DFT results

Crystal, Symmetry, System, Functional, Remark, Result
gaseous Ge(Me-amd)2, -, "name: bis(N,N'-dimethylacetamidinato)germanium", ωB97M-V//ωB97X-D3(BJ), not checked against measurements, VIE 7.17 eV; ionization energy (adiabatic) 6.38 eV
cubic BN (F-43m) containing 1.3×10²¹ cm⁻³ substitutional S on N sites (1.56% site fraction), -, "periodic dopants in charge state q = 0, undoped lattice parameters from r2SCAN, w/o SOC", LAK on r2SCAN geometries, not checked against measurements, "energy shift of the top of the valence band on doping, with the cores of the host atoms lined up 0.004 eV; VBM spectral weight 99 %; proportion of the VBM wavefunction residing on S 1.9 %; shift of the conduction band minimum on doping, referenced to the host atomic cores -0.165 eV; CBM spectral weight 98 %; S-projected weight of the conduction-band edge 5.1 %"
NiSi2, -, "open [11-2] step on the (111) surface, C1 (fluorite) structure, non-reconstructed stepped (375) surface, whole Si-Ni-Si sandwich outermost, stoichiometric one-layer steps between 9.5 Å terraces, energetically second most favourable edge in PBEsol halfway between the chemical potential limits, edge coordination down to 5 at Si", RPBE on rescaled PBEsol geometries, the same calculation in r2SCAN+rVV10 missed its lab check, step energy per repeat unit along the edge 916 meV; ledge energy per unit length 136.5 meV/Å
α-quartz GeO2, -, "nitrogen-on-oxygen substitution paired with a hydrogen interstitial defect (N(O)–H(i)), charge 0, atom: Ge with 3 O at 1.76 Å and 1 N at 1.81 Å, 1.8 Å from the defect", HSE06 ΔSCF on r2SCAN geometries, such values missed their lab check, Ge 2p binding energy shift with respect to the pristine bulk -0.27 eV
H-passivated Si(100)-2×1 surface made up of H–Si–Si–H dimers, -, "band of the twist of CH2 bonded to two C (mixed with the rock of CH3 bonded to C; one mode per cell) at the reacting site after the step Si-H* + Ru(EtCp)(dmpd) → Si-Ru(EtCp)* + Hdmpd (dmpd = 2,4-dimethylpentadienyl), supercell cross-section 1.2 nm²", DFT-PBEsol, "not checked against measurements; the product may have lower forms; rough, from few k-points", IR band intensity per simulation cell (sum over both field directions parallel to the surface) 1.6 km/mol
GeTe, R3m, "polar rhombohedral structure, in uniaxial strain normal to (0001), lateral lattice held", DFT (r2SCAN), -, tensile Cauchy stress σ at a strain of 1.2% 0.35 GPa; tensile Cauchy stress σ at a strain of 3% 0.76 GPa; tensile Cauchy stress σ at a strain of 6% 1.25 GPa; tensile Cauchy stress σ at a strain of 9% 1.54 GPa; tensile Cauchy stress σ at a strain of 12% 1.64 GPa; tensile Cauchy stress σ at a strain of 13.5% 1.71 GPa
breaking of the silicon-silicon bond in Si(SiH3)(OH)2-SiH3 (a molecular model of silicon) by the F⁻ ion in water, -, "no further explicit waters, etchant at 1 mol/L, associative path", ωB97M-V/C-PCM//B3LYP-D4, "this method missed its lab check; with so few waters the separated reactants lie too high, so the etchant seems too reactive", "relative Gibbs energy of the pre-reactive complex (25 °C, separated reactants as zero) -38.8 kJ mol⁻¹; ΔG of TS1 for Si-F bond formation at 25 °C with respect to the separate reactants -24.3 kJ mol⁻¹; ΔG(INT1, adduct) at 25 °C relative to separated reactants -53.3 kJ mol⁻¹; ΔG_TS2 (Si-Si breaking, T = 25 °C, relative to the free reactants) -51.4 kJ mol⁻¹; free energy of intermediate 2, with the bond cleaved and a new group on the centre, relative to the isolated reactants at 25 °C -60.7 kJ mol⁻¹; G_rel of the 3rd TS (H transfer, T = 25 °C, zero at separated reactants) -54.0 kJ mol⁻¹"
"Ca,W-codoped polar orthorhombic HfO2 (Pca2₁) with 3.12% Ca and 3.12% W on the cation sites", -, "no applied stress, one SQS realization with cell contents Hf30CaWO64", DFT (LDA), not checked against measurements, B_H 228 GPa; polycrystalline shear modulus in the Hill approximation 115 GPa
CuI, F-43m, fully relaxed (111)[-1-12] shear deformation, RPBE, -, true shear stress at a shear strain of 1.4% 0.15 GPa; true shear stress at a shear strain of 3.5% 0.37 GPa; true shear stress at a shear strain of 7% 0.77 GPa; true shear stress at a shear strain of 10.5% 1.20 GPa; true shear stress at a shear strain of 14% 1.63 GPa; true shear stress at a shear strain of 17.5% 2.07 GPa
monoclinic ZrO2, P21/c, "Ga on Zr's site next to Hf on Zr's site, charge 0, spin 1/2, about C1 symmetry, nucleus: O with 1 Ga at 1.91 Å and 2 Zr at 2.03 to 2.15 Å, 2.74 Å from the atom with the most spin", hybrid DFT (HSE06), "a lower, rearranged state exists", isotropic hyperfine parameter a for ¹⁷O -3.39 MHz; electron–nuclear dipolar coupling constant T for ¹⁷O (A∥ = A_iso + 2T) -3.47 MHz; nuclear quadrupole coupling constant of ¹⁷O -2.35 MHz; asymmetry of the EFG tensor 0.22; Voronoi atomic spin population ρ 0.017 electrons; l = 0 projected spin population in the atom's PAW sphere 0.001 electrons
amorphous indium zinc oxide with an atomic In:Zn ratio of 1:2, -, "O atom (bonded to 4 Zn; to 1 In and 4 Zn without the defect; 2.50 Å from the defect) at an O vacancy (charge +2; the missing O was bonded to 3 Zn; nearest metals Zn at 2.1 Å, Zn at 2.2 Å, Zn at 2.8 Å, Zn at 2.8 Å and Zn at 3.2 Å)", DFT (r2SCAN), such values missed their lab check; a learned potential made the glass, nuclear quadrupole coupling constant C_Q of ¹⁷O -1.78 MHz; asymmetry η_Q of the quadrupole coupling tensor 0.61
HfSiO4, I41/amd, "B on Si's site next to La on Hf's site, charge 0, Cs symmetry", PBEsol at r2SCAN's lattice, -, average B–O bond length over 2 bonds to the defect B 1.382 angstrom
amorphous In-Ga-Zn oxide (In:Ga:Zn = 5:1:6), -, "O atom (bonded to 2 In and 2 Zn; 2.47 Å from the defect) at an O vacancy with one H 2.0 Å away (charge -1; as H on metal; the missing O was bonded to 1 In, 1 Ga and 1 Zn; the metals nearest to the vacant site are Zn at 1.6 Å, Ga at 1.7 Å, In at 2.3 Å, Zn at 3.4 Å and In at 3.4 Å)", DFT (r2SCAN), "such values missed their lab check; a learned potential made the glass; it may ionize in a larger cell; metals trap two of the electrons, and in HSE06 such forms are almost never as stable as charge +1", nuclear quadrupole coupling constant C_Q of ¹⁷O 4.05 MHz; asymmetry η_Q of the quadrupole coupling tensor 0.23
alpha-quartz SiO2, P3221, "vacancy of Si next to interstitial H, in its lowest form at each charge", HSEsol, depends on the cell's size; not checked against measurements, defect relaxation volume for q = 0 -4.0 Å³
reaction of SiF3–OSi(OH)3 (model compound for SiO2) with H3PO4 and the H3O⁺ ion that cleaves the Si–O linkage in water, -, "1 M pre-complexed etchant, +3 explicit H2O, associative route", PBE0-D3(BJ)/SMD//B3LYP-D4, "this method missed its lab check; in ωB97M-V/SMD it lies below a neighboring minimum, so is no barrier from that side; a structure keeps a stray imaginary mode; the vibrations don't confirm a saddle", "G_rel of the 3rd TS (H transfer, T = 25 °C, zero at separated reactants) 47.9 kJ mol⁻¹"
bare bixbyite In2O3(111), -, "surface O atom (bonded to 3 In, and to Si of the adsorbate; 0.2 Å above the adsorbate-free surface's top heavy atom) beside reacted SiF4 (split into F3Si (on O) and F (on In)), coverage 0.56 per nm²", r2SCAN on r2SCAN+rVV10 geometries, other products may be lower, "Bader effective charge of oxygen in the ground state -1.50 e; Bader charge on core-ionised O, counting the hole's positive charge -0.89 e"